crystal & symmetry & theory & shear modulus G [GPa] & Young modulus [GPa] & transverse contraction ratio & density [g/cm3] & incompressibility K [GPa] & AU \\
\hline
BiMgNa & P4/nmm & r²SCAN+rVV10 & 16.2 & 40.5 & 0.25 & 4.99 & 27.4 & 0.63 \\
Ir3Ti2Y & P4/mmm & DFT (r2SCAN) & 84.2 & 220 & 0.31 & 12.8 & 189 & 0.16 \\
H2O8Se2Zn & P21/c & DFT (r2SCAN) & 20.4 & 51.6 & 0.27 & 3.70 & 31.8 & 0.83 \\
La3OZn & Pm-3m & r²SCAN+rVV10 & 36.4 & 93.0 & 0.28 & 6.64 & 69.4 & 0.30 \\
Ir4Sc5Si10 & P4/mbm & DFT (r2SCAN) & 65.0 & 171 & 0.31 & 6.80 & 152 & 0.75 \\
Co2In5La & Immm & DFT (r2SCAN) & 34.7 & 89.0 & 0.28 & 7.92 & 68.3 & 0.33 \\
BCuIr2Y & P4/mmm & DFT (r2SCAN) & 61.9 & 168 & 0.36 & 12.5 & 193 & 5.6 \\
MnTe5Zn4 & I-4 & r²SCAN+rVV10 & 21.4 & 56.3 & 0.31 & 5.52 & 50.1 & 0.69 \\
FeLa3Sn3 & C2/m & DFT (r2SCAN) & 35.4 & 88.9 & 0.26 & 6.75 & 60.3 & 0.29 \\
Ba3Mo2O9 & R-3c & DFT (r2SCAN) & 27.0 & 72.6 & 0.34 & 6.02 & 75.5 & 3.7 \\
Cr2Ni3Rh4 & C2/m & DFT (r2SCAN) & 112 & 282 & 0.26 & 10.1 & 199 & 0.64 \\
GdNi2O4 & C2/c & r²SCAN+U & 69.0 & 182 & 0.32 & 7.22 & 157 & 0.92 \\
HfMoTiZn & P4mm & DFT (r2SCAN) & 42.8 & 116 & 0.36 & 9.49 & 133 & 0.43 \\
CaRhPdGa2 & I-4m2 & DFT (r2SCAN) & 41.2 & 108 & 0.31 & 7.05 & 96.2 & 0.34 \\
B6InMnO18Sr6 & P-1 & r²SCAN+U & 48.5 & 124 & 0.28 & 4.51 & 91.7 & 0.39 \\
Al4Ge2Sr3 & P-62m & DFT (r2SCAN) & 30.1 & 75.4 & 0.25 & 3.96 & 50.2 & 0.33 \\
Ir4La3Mg4 & Immm & DFT (r2SCAN) & 28.2 & 76.4 & 0.36 & 9.03 & 88.2 & 0.66 \\
Al7Cu2Sr3 & R-3m & DFT (r2SCAN) & 46.3 & 112 & 0.21 & 3.86 & 63.0 & 0.05 \\
F6MnRb4 & R-3c & r²SCAN+U & 16.1 & 41.1 & 0.28 & 3.97 & 30.8 & 0.24 \\
C7H11MnN2O4P & P21 & r²SCAN+rVV10 & 11.8 & 30.2 & 0.28 & 1.90 & 21.5 & 1.1 \\
ordered Ti3In0.25Ga0.75 & Pmmm & DFT (r2SCAN) & 65.0 & 164 & 0.26 & 5.57 & 113 & 0.03 \\
Cr3CoIr4 & I4/mmm & DFT (r2SCAN) & 164 & 402 & 0.23 & 15.4 & 247 & 0.57 \\
YCoTeO6 & P-31c & r²SCAN+U & 84.4 & 217 & 0.29 & 5.79 & 167 & 0.43 \\
SSc2Se2 & Immm & DFT (r2SCAN) & 37.7 & 92.4 & 0.23 & 4.01 & 53.7 & 0.77 \\